Simulation summary

According to PBEsol, orthorhombic HfSn3O8 [Fmm2] (at p = 3 GPa) has an a-axis lattice constant of 6.343 angstrom, a lattice constant b of 14.67 angstrom, a cell length c of 14.58 angstrom, a density of 3.244 g/cm^3, a mean NN distance of 1.903 angstrom and a mean distance between the hafnium site and the 4 closest atoms of 1.900 angstrom.
According to PBE+D3(BJ), Cd2Ti2P3Cl3 [C2/m] has an a-axis lattice constant of 17.28 angstrom, a lattice constant b of 3.602 angstrom, a cell length c of 6.581 angstrom, a density of 4.239 g/cm^3, a mean NN distance of 2.486 angstrom and a cell angle beta (conventional cell) of 96.14 deg.
According to PBEsol, orthorhombic Nb4CN3 [Cmmm] has an a-axis lattice constant of 6.231 angstrom, a lattice constant b of 8.799 angstrom, a cell length c of 3.107 angstrom, a density of 8.297 g/cm^3 and a mean NN distance of 2.174 angstrom.
In the lab, unstrained Ta2O5 (phase not stated) shows a density of 8.2 g/cm³ (printed as specific gravity). According to PBEsol, orthorhombic Ta2O5 [Cmmm] ((001) plane strained biaxially by -0.5%) has an a-axis lattice constant of 3.826 angstrom, a lattice constant b of 12.95 angstrom, a cell length c of 3.868 angstrom, a density of 7.657 g/cm^3, a mean NN distance of 1.930 angstrom and a minimum first-shell coordination distance d_min of Ta of 1.894 angstrom.